1. H12Li4N6Zn in C2221: DFT (r2SCAN) gap slope with pressure 115 meV/GPa, calculated gap slope with log volume -2.49 eV, calculated least direct gap slope with log volume -2.49 eV, hydrostatic bulk modulus 21.7 GPa
2. Cu4InLa in F-43m: DFT (r2SCAN) gap slope with pressure -11.6 meV/GPa, calculated gap slope with log volume 1.16 eV, calculated least direct gap slope with log volume -0.96 eV, hydrostatic bulk modulus 100 GPa